[HSE06] GaP, V_P center, charge -2, spin 1/2, about C2 symmetry, nucleus: P with 4 Ga at 2.34 to 2.39 Å, 4.49 Å from the atom with the most spin, mean of 2 alike (remark: this charge is never the stable one; the isotropic part lacks core polarization): A_iso(³¹P) = 66.8 MHz, b(³¹P) (A∥ = a + 2b) = 7.77 MHz
[DD-PBE0 on HSE06 geometries] InP, V_P-V_In, charge -1, spin 1/2, about C3v symmetry, nucleus: P with 4 In at 2.53 to 2.61 Å, 2.53 Å from the atom with the most spin, mean of 6 alike (remark: this charge is never the stable one; the isotropic part lacks core polarization): A_iso(³¹P) = 11.0 MHz, b(³¹P) (A∥ = a + 2b) = 6.13 MHz